Calculated properties

Calculations on the (100) facet of gadolinium telluride (GdTe2) [P4/nmm] (4.4 Å thick film) with GGA-PBEsol (remark: doubtful) yield a density of states within about 0.2 eV of the Fermi energy of 0.481 states/eV per atom and a near-E_F spin polarization of -12.91 %.
With optB88-vdW, we obtain for a neutral Mg vacancy (11-fold site) in SrMg6Zn4 [P-6m2] (33-atom cell) a density of states within about 0.4 eV of the Fermi energy of 0.405 states/eV per atom.
With HSE06+D3(BJ), we obtain for a two-dimensional crystal of W2Mo3S4Se6 [Cm] (number of layers: 2) (remark: doubtful) an IP of 5.6 eV.
Calculations on Sn substituting for As (next to 4 Al) in InAl3As2Sb2 [P3m1] (1 in 8) with PET-OMat-S+D3(BJ) (machine-learned potential) yield a substitution energy of 1.4 eV.
Calculations on manganese beryllium telluride (MnBeTe2) [Cm] with LC-ωPBE (remark: not the ground state) yield a calculated band gap of 6.0 eV.
With GGA-PBEsol, we obtain for Y2Rh3Sn5 [P21] a density of states within about 0.4 eV of the Fermi energy of 0.427 states/eV per atom.
With r²SCAN0, we obtain for a neutral Li vacancy (next to 4 Li and 4 Mg) in lithium magnesium silicide (Li2MgSi) [F-43m] (64 atoms per supercell) (remark: doubtful) a cell spin magnetic moment of 3 Bohr magnetons.
With GGA-PBEsol, we obtain for Zn substituting for Cd in CdGeN2 [I-42d] (1 in 10) a calculated maximum gap around the Fermi energy of 0.878 eV and a calculated HOMO-LUMO energy gap ΔE_HL of 0.878 eV.